DFT results

* LuTeCl (space group Pmmn, orthorhombic): r2SCAN+rVV10 V_zz at the Cl nucleus -5.13 ×10²¹ V/m², chlorine electric field gradient (EFG) asymmetry parameter 0.79, magnitude of the Cl quadrupole coupling constant 10.1 MHz, highest ν_NQR(Cl) 5.57 MHz
* C13H13NOSe (space group P-1, triclinic): r2SCAN+rVV10 V_zz at the O nucleus 14.5 ×10²¹ V/m², oxygen electric field gradient (EFG) asymmetry parameter 0.74, magnitude of the O quadrupole coupling constant 8.96 MHz, highest ν_NQR(O) 2.47 MHz, V_zz at the N nucleus -3.84 ×10²¹ V/m², nitrogen electric field gradient (EFG) asymmetry parameter 0.15
* CeIr2Si (space group I41/amd, tetragonal): r2SCAN meta-GGA V_zz at the Si nucleus -2.03 ×10²¹ V/m², silicon electric field gradient (EFG) asymmetry parameter 0.11
* Nb4GeB (space group P4/mcc): r2SCAN meta-GGA V_zz at the Nb nucleus 2.46 ×10²¹ V/m², niobium electric field gradient (EFG) asymmetry parameter 0.65, magnitude of the Nb quadrupole coupling constant 19.1 MHz, highest ν_NQR(Nb) 3.07 MHz, V_zz at the Ge nucleus 12.5 ×10²¹ V/m², germanium electric field gradient (EFG) asymmetry parameter 0.00
* La2Ni4AsP3 (space group P-4m2, tetragonal): r2SCAN meta-GGA V_zz at the La nucleus 1.17 ×10²¹ V/m², lanthanum electric field gradient (EFG) asymmetry parameter 0.09, magnitude of the La quadrupole coupling constant 5.81 MHz, highest ν_NQR(La) 1.24 MHz, V_zz at the As nucleus -14.0 ×10²¹ V/m², arsenic electric field gradient (EFG) asymmetry parameter 0.00
* MgIr2Si (space group Cmcm, orthorhombic): r2SCAN meta-GGA V_zz at the Mg nucleus -1.00 ×10²¹ V/m², magnesium electric field gradient (EFG) asymmetry parameter 0.42, magnitude of the Mg quadrupole coupling constant 4.83 MHz, highest ν_NQR(Mg) 1.40 MHz, V_zz at the Si nucleus 3.07 ×10²¹ V/m², silicon electric field gradient (EFG) asymmetry parameter 0.86
* Ca2Zn3Al5 (space group P-4m2): r2SCAN meta-GGA V_zz at the Ca nucleus 1.30 ×10²¹ V/m², calcium electric field gradient (EFG) asymmetry parameter 0.12, magnitude of the Ca quadrupole coupling constant 1.29 MHz, highest ν_NQR(Ca) 0.275 MHz
* K2Pt(H2O2)(CN)4 (space group C2/c, monoclinic): r2SCAN meta-GGA V_zz at the K nucleus 1.90 ×10²¹ V/m², potassium electric field gradient (EFG) asymmetry parameter 0.76, magnitude of the K quadrupole coupling constant 2.77 MHz, highest ν_NQR(K) 1.51 MHz, V_zz at the O nucleus 27.9 ×10²¹ V/m², oxygen electric field gradient (EFG) asymmetry parameter 0.74
* Ni2Pd8Al (space group C2/m, monoclinic): r2SCAN meta-GGA V_zz at the Ni nucleus 2.58 ×10²¹ V/m², nickel electric field gradient (EFG) asymmetry parameter 0.86, magnitude of the Ni quadrupole coupling constant 10.1 MHz, highest ν_NQR(Ni) 5.64 MHz, V_zz at the Al nucleus -0.77 ×10²¹ V/m², aluminum electric field gradient (EFG) asymmetry parameter 0.32
* Ba8PdAg2Au (space group P2/m, monoclinic): r2SCAN meta-GGA V_zz at the Pd nucleus 1.10 ×10²¹ V/m², palladium electric field gradient (EFG) asymmetry parameter 0.95, magnitude of the Pd quadrupole coupling constant 17.5 MHz, highest ν_NQR(Pd) 4.66 MHz, V_zz at the Ag nucleus -1.66 ×10²¹ V/m², silver electric field gradient (EFG) asymmetry parameter 0.98
* NaPb2ScCl8 (space group P2/m): r2SCAN+rVV10 V_zz at the Sc nucleus -0.53 ×10²¹ V/m², scandium electric field gradient (EFG) asymmetry parameter 0.61, magnitude of the Sc quadrupole coupling constant 2.84 MHz, highest ν_NQR(Sc) 0.585 MHz
* Ba2Fe(BO3)2 (space group P-1): r2SCAN+U V_zz at the B nucleus 2.62 ×10²¹ V/m², boron electric field gradient (EFG) asymmetry parameter 0.10, magnitude of the B quadrupole coupling constant 2.57 MHz, highest ν_NQR(B) 1.29 MHz
* LuRh4B4 (space group P42/nmc, tetragonal): r2SCAN meta-GGA V_zz at the B nucleus -0.45 ×10²¹ V/m², boron electric field gradient (EFG) asymmetry parameter 0.47, magnitude of the B quadrupole coupling constant 0.443 MHz, highest ν_NQR(B) 0.230 MHz
* SrSn2 (space group P-3m1): r2SCAN meta-GGA V_zz at the Sr nucleus 2.25 ×10²¹ V/m², strontium electric field gradient (EFG) asymmetry parameter 0.00, magnitude of the Sr quadrupole coupling constant 16.6 MHz, highest ν_NQR(Sr) 2.76 MHz, V_zz at the Sn nucleus -7.52 ×10²¹ V/m², tin electric field gradient (EFG) asymmetry parameter 0.00
* Sc4C2TeS (space group P-6m2, hexagonal): r2SCAN meta-GGA V_zz at the C nucleus 0.31 ×10²¹ V/m², carbon electric field gradient (EFG) asymmetry parameter 0.00, V_zz at the Te nucleus 1.95 ×10²¹ V/m², tellurium electric field gradient (EFG) asymmetry parameter 0.00, V_zz at the S nucleus 1.43 ×10²¹ V/m², sulfur electric field gradient (EFG) asymmetry parameter 0.00
* La2MnO2Se2 (space group P-4m2, tetragonal): r2SCAN meta-GGA V_zz at the La nucleus 8.28 ×10²¹ V/m², lanthanum electric field gradient (EFG) asymmetry parameter 0.29, magnitude of the La quadrupole coupling constant 41.3 MHz, highest ν_NQR(La) 8.76 MHz, V_zz at the Mn nucleus -0.32 ×10²¹ V/m², manganese electric field gradient (EFG) asymmetry parameter 0.00